Computed values

According to r2SCAN meta-GGA, Mg2NbN3 [C2/c] has a pressure coefficient dν/dP of the highest optical mode at Γ of 4.05 cm⁻¹ per GPa, a mode Grüneisen parameter of the highest-frequency zone-center phonon of 0.80, a pressure-induced shift rate of the highest-frequency Raman peak of 4.05 cm⁻¹ per GPa, a min. mode Gruneisen parameter at Γ (wavenumbers over 50 cm⁻¹) of 0.61, a bulk modulus B under hydrostatic conditions of 157 GPa and a maximum zone-center phonon frequency without the nonanalytic correction of 795 1/cm.